Computed values

| formula | space group | functional | result |
|---|---|---|---|
| Mg2HgF6 | P-31m | HSE | calculated band gap E_g 5.01 eV |
| TiVFe6(312) | P4/mmm | r²SCAN | surface formation energy 2.63 J/m^2 |
| LuTiO3 | Pnma | r²SCAN+U | crystallographic density D_x 7.97 g/cm3; energy above the lowest-energy combination of other phases -10 meV/atom |
| NbMn2Ni9 | P4/mmm | r²SCAN | E_f -0.21 eV/atom |
| Sr2Mg16In | R3m | r²SCAN with the coupling to phonons | Sommerfeld coefficient γ (r2SCAN, SOC-corrected where applicable) 21.98 mJ/(mol K²) |
| Sr3GeBr2 | Immm | AMSET without the carriers' screening of phonons (r²SCAN's bands fitted to HSE06's, with spin-orbit coupling) | relative contribution of polar optical phonons to hole scattering in the pure crystal at 600 K 93 %; AMSET p-type PF_best/PF_worst at 600 K and the optimal doping for the best axis 156.4; doping-optimised p-type AMSET power factor along the most favourable axis at 600 K 14.1 μW/(cm K²); AMSET electrical conductivity at 600 K for a hole concentration of 10¹⁹ cm⁻³ 14 S/cm; μ_p from AMSET at 600 K and 10¹⁹ holes/cm³ 8 cm²/(V s) |
| GaAlP2(210) | P-4m2 | r²SCAN | surface formation energy 1.23 J/m^2 |
| CaGeSe2 | Pm | r²SCAN+rVV10 | crystallographic density D_x 4.49 g/cm3; energy above the lowest-energy combination of other phases 37 meV/atom; E_coh per atom 4.17 eV/atom |
| Cu3AsSe3S | Cm | r²SCAN | absolute ratio of negative- to positive-Grüneisen mode contributions to thermal expansion at 300 K, calculated with r²SCAN 8 %; α_V/3 at 300 K (r2SCAN, full QHA) 12.9 ×10⁻⁶ K⁻¹; r2SCAN adiabatic barocaloric coefficient dT/dp at 300 K 5.63 K/GPa |
| Y4N2S3 | C2/m | PBEsol-1/2 | direct–fundamental bandgap difference ΔE_g (PBEsol-1/2) 0.05 eV |
| Li3Nb3TeO12 | P1 | r²SCAN | compression modulus 117 GPa |
| In2SnTe | I-42d | r²SCAN+rVV10 | modulus of rigidity (G) 17 GPa; modulus of elasticity in tension 44 GPa |
| Ca6SeS5 | C2/m | HSE | E_f -2.30 eV/atom |
| Rb2Ti6O13 | C2/m | r²SCANh | calculated minimum vertical gap between the valence and conduction bands 4.21 eV; calculated E_g^SOC 4.07 eV; crystallographic density D_x 4.08 g/cm3; energy above the lowest-energy combination of other phases -13 meV/atom |
| beta-Al2TiO5 | Cmcm | r²SCAN | V/N 10.2 Å³/atom |
| Zn4O3Se | I-42m | an optimally tuned hybrid (PBE-based, with a spin-orbit correction) | calculated energy difference ΔE_g between the smallest direct and fundamental band gaps using the optimally tuned (OT) hybrid 0.00 eV |